Computed values

| Crystal | Space group | Case | Theory | Remark | Result |
|---|---|---|---|---|---|
| gaseous As(O)H2 | - | name: dihydridooxoarsenic | binary-encounter-Bethe (BEB) theory on Hartree-Fock orbitals with an ωB97M-V threshold | not checked against measurements; its ionization threshold is unsure | electron collisional ionisation rate coefficient in a Maxwellian plasma with kT_e = 2 eV 1.4e-16 m³/s; electron collisional ionisation rate coefficient in a Maxwellian plasma with kT_e = 3 eV 1.1e-15 m³/s; electron collisional ionisation rate coefficient in a Maxwellian plasma with kT_e = 5 eV 7.4e-15 m³/s; electron collisional ionisation rate coefficient in a Maxwellian plasma with kT_e = 10 eV 3.8e-14 m³/s |
| otherwise H-covered InN(0001)-(2×2) N-adatom surface | - | reaction CH3* → CH3(g) (desorption of a radical) at a surface N adatom, a neighbouring In bears H, 1.30 nm² cell | r2SCAN+rVV10 | not checked against measurements | desorption energy (E<sub>des</sub>) 3.61 eV |
| short-circuited TiN(111)/Hf<sub>0.5</sub>Zr<sub>0.5</sub>O<sub>2</sub>(001)/TiN(111) capacitor with a polar Pca2_1 film and Ti-terminated electrodes | - | 8 cation planes thick, ordered alloy, rock-salt TiN strained to fit the film, abrupt single-domain model, polarization counted from cubic fluorite, with 1/2 F added for each outermost cation at its top interface, polarized toward the top interface | spin-polarized r2SCAN+rVV10 on geometries relaxed without spin | not checked against measurements; the reference film became distorted at an interface; includes any change in the interface's reconstruction | energy change from the stoichiometric interface (relative to F2 at 0 K, uncorrected) -5.06 eV per F added |
| amorphous oxide with a metal composition of In:Ga:Zn = 4:1:1 | - | In atom (bonded to 5 O at 2.06 to 2.24 Å), defect-free, quenched sample 1 | DFT (r2SCAN) | such values missed their lab check, which had only other elements; a learned potential made the glass | ¹¹⁵In quadrupole coupling C_Q (eQV_zz/h) 282 MHz; asymmetry η<sub>Q</sub> of the quadrupole coupling tensor 0.23 |
| MgO | Fm-3m | Na on Mg's site next to a vacancy of O, in its lowest form at each charge | DD-r2SCAN | not checked against measurements | relaxation volume in charge state 0 5.8 Å³ |
| gaseous cyclopentanone | - | - | binary-encounter-Bethe (BEB) theory on Hartree-Fock orbitals with an ωB97M-V threshold | not checked against measurements | electron collisional ionisation rate coefficient in a Maxwellian plasma with kT_e = 2 eV 1.9e-16 m³/s; electron collisional ionisation rate coefficient in a Maxwellian plasma with kT_e = 3 eV 1.7e-15 m³/s; electron collisional ionisation rate coefficient in a Maxwellian plasma with kT_e = 5 eV 1.3e-14 m³/s; electron collisional ionisation rate coefficient in a Maxwellian plasma with kT_e = 10 eV 7.4e-14 m³/s |
| amorphous oxide with a metal composition of In:Ga:Zn = 3:1:2 | - | In atom (bonded to 5 O; to 4 O without the defect; 3.76 Å from the defect) at interstitial H (charge -1; as H on metal; nearest metals Ga at 1.6 Å, In at 2.2 Å, Zn at 3.2 Å, Zn at 3.3 Å and Zn at 3.3 Å) | DFT (r2SCAN) | not checked against measurements; a learned potential made the glass; usually not the lowest form at this charge; without the cell's charged background, about 0.2 eV higher per unit of positive charge; with the core hole its sign may differ | In 1s binding energy shift without final-state effects, relative to the In average in the defect-free film 0.01 eV; defect-induced initial-state shift in the In 1s binding energy of the same atom -0.05 eV |
| W(110) (clean surface) | - | MoO2Cl2 adsorbed on a full inhibitor layer of dichlorodimethylsilane (bound by SiMe2Cl2 → SiC2H6* + 2 Cl*; 2.0 per nm²), 1.48 nm² cell | optB88-vdW//r2SCAN+rVV10 | not checked against measurements; the inhibitors move aside, over an unknown barrier | energy change on adsorption of the intact molecule (negative if bound) -2.67 eV |
| product-complex minimum on the gas-phase potential energy surface for CH<sub>3</sub>C(O)OH + Si(O)(OSiH<sub>3</sub>)<sub>3</sub> → CH<sub>2</sub>C(O)OH + Si(OH)(OSiH<sub>3</sub>)<sub>3</sub> | - | doublet; second reactant: a molecular model of a non-bridging oxygen, which is an Si-O radical; surface modeled: silica | ωB97X-D3(BJ) | - | C-H bond length (bond that breaks during the reaction) 4.36 Å; bond order (Mayer) of the C–H bond broken on going from reactants to products 0.00; O–H distance (bond formed in the reaction) 0.97 Å; Mayer bond order of the new O–H bond made by the reaction 0.91 |
| OH at an selenium site in freestanding monolayer 2H-MoSe<sub>2</sub> | - | - | r2SCAN+rVV10 | - | most stable charge state for E<sub>F</sub> at midgap 1 e |
| freestanding (100)-oriented HfO<sub>2</sub> thin film 2 cation layers thick, cut from the ferroelectric orthorhombic Pca2_1 phase | - | polar axis c, with 2 × (O replaced by 2 F) on each face per 25 Å² cell | r2SCAN+rVV10 | not checked against measurements | surface stress σ<sub>s</sub> parallel to the 5.01 Å side of the cell (+ tensile, − compressive) 0.46 N/m; τ<sub>⊥</sub> (surface stress normal to the 5.01 Å cell edge, tension positive) -0.46 N/m; abs. shear surface stress (along the 5.01 Å cell axis) 0.59 N/m |
| zinc-blende Si<sub>0.5</sub>Ge<sub>0.5</sub> | F-43m | Tc-on-Si substitution (Tc<sub>Si</sub>), an ordered alloy, net spin 1 μB at charge 0 and 0 μB at charge -1 | DFT (r2SCAN) | such barriers missed their lab check, and real ones can be far lower | classical activation energy for electron capture at charge 0, from the CC diagram 1.11 eV; E<sub>b</sub> (Marcus), electron capture, q = 0 1.29 eV; nonradiative hole capture barrier in the Marcus approximation, charge state -1 before capture 0.15 eV |
| Zn,O-codoped wurtzite AlN with 8.33% of the cation sites occupied by Zn and 8.33% of the anion sites by O | - | stress-free, one quasi-random Al44Zn4N44O4 cell | hybrid DFT (HSE06) | - | open-circuit longitudinal sound velocity along the c axis 10.57 km/s |
| reaction MoO2(acac)2* + O* → MoO2(CH3C(O)CHC(CH2)O)(acac)* + OH* on Mo(111) | - | acac: acetylacetonate | harmonic transition-state theory on r2SCAN+rVV10//rev-vdW-DF2 | the same calculation in rev-vdW-DF2 missed its lab check on barriers | 200 °C forward rate constant per site at unit coverages, log10(k/s⁻¹) 6.4; 300 °C forward rate constant per site at unit coverages, log10(k/s⁻¹) 7.5; 400 °C forward rate constant per site at unit coverages, log10(k/s⁻¹) 8.2; log₁₀(k_−1/s⁻¹), reverse step, per site with θ = 1 for each reacting adsorbate, T = 300 °C 0.3 |
| the aqueous cleavage of the Si-O bond of Si(OH)3-OSn(OH)3 (a cluster model of a silicate of Sn) by acid hydrolysis with H3O⁺ | - | 3 further explicit waters, etchant at 1 mol/L, associative path | r2SCAN-D4/SMD//B3LYP-D4 | this method missed its lab check; includes the metal's uptake of water; the metal may hold too few waters; forms with a further bridge, which can be much lower, were left out | Gibbs energy ΔG of the post-reactive complex relative to the reactants at infinite separation (25 °C) -30.3 kJ mol⁻¹ |
| substitutional nitrogen impurity (N_O) in amorphous In-Ga-Zn-O of composition In:Ga:Zn = 1:1:2 | - | mean over 4 sites with 2 Ga + 1 Zn around the replaced O | hybrid DFT (HSE06) | a learned potential made the glass; not checked against measurements, and a related check on crystals missed | (+1/-1) thermodynamic transition level above the valence band edge 1.57 eV |
| perovskite BaTiO3 with 6 Ca for Ba in 8 formula units | - | one quasi-random cell, stress-free, space group P42mc, pseudocubic axes a ≤ b ≤ c | DFT-LDA | not checked against measurements; the perovskite cell's tilts and polarity may come from its cation order; includes local shifts around the defects | site-averaged Ti polar displacement δ<sub>a</sub> 0.000 Å; site-averaged Ti polar displacement δ<sub>b</sub> 0.000 Å; average Ti polar off-centering along c 0.141 Å |
| InGaZnO<sub>4</sub> with an amorphous structure | - | O atom (neighbours Zn at 1.95 Å (which has 4 O), Zn at 1.97 Å (4 O), In at 2.14 Å (6 O), In at 2.28 Å (6 O)), defect-free, quenched sample 2, 1 eV broadening, energy scale calibrated to ZnO's measured peak | r2SCAN with a full core hole | not checked against measurements; a learned potential made the glass | O K-edge σ<sub>abs</sub> at peak 1 of 2 0.75 Mb; peak absorption cross section at the oxygen K edge (2nd peak out of 2) 1.12 Mb |
| gas-phase dissociative electron attachment e⁻ + 1-C6H12 → CH2CHCH2CH2 + C2H5⁻ | - | parent molecule: 1-hexene | r2SCAN-D4//ωB97X-D3(BJ) | not checked against measurements | thermochemical threshold at 0 K 3.76 eV |
| CoSi<sub>2</sub> (cobalt disilicide) | Fm-3m | free-standing (110) slab, 1.13 nm thick,, 6 atomic layers | RPBE on rescaled r2SCAN geometries | - | density of states at the Fermi level 0.413 states/(eV atom) |
| cleavage of H from the cyclic adsorbate cyclo[C(C(C)(CH<sub>3</sub>))CHCHC(CH)CHCH]*, leaving cyclo[C(C(C)(CH<sub>3</sub>))CHCHC(C)CHCH]* and H*, on Ru(10-11) | - | - | rev-vdW-DF2 | - | d<sub>TS</sub>(C-H), breaking bond 1.58 Å; magnitude of the TS imaginary frequency with the slab atoms held fixed 835 1/cm; q<sub>Bader</sub>(ads) at the TS -1.36 e; zero-point vibrational energy correction to the forward reaction barrier -0.18 eV |
| amorphous-phase Si<sub>4</sub>O<sub>5</sub>N<sub>2</sub> | - | reaction Si-O + H2O → Si-OH + H-O of one molecule with one Si-O bond, mean over 3 typical bonds | PBE0-D3(BJ) on r2SCAN+rVV10 geometries | the same calculation in r2SCAN+rVV10 missed its lab check on reaction energies; a learned potential made the glass; at some sites the attacked bond doesn't fully break | ΔE<sub>rxn</sub> (vs. free molecule + empty glass, negative = favourable) 0.99 eV |
| H2S adsorbed on bare Co(0001) | - | coverage 1.19 per nm², intact | RPBE | the same calculation in r2SCAN+rVV10 missed its lab check; at best metastable, as a reacted form is lower in r2SCAN+rVV10 | E<sub>ads</sub> (negative for stable adsorption) -0.18 eV |
| the reaction Ni(EtCp)* → Ni(cyclo[C(CHCH3)CHCHCHCH])* + H* on Ni/Si-terminated NiSi(111) | - | - | RPBE//rev-vdW-DF2 | this method puts whole depositions too far uphill | energy change of the surface reaction, each species adsorbed on its own -0.50 eV |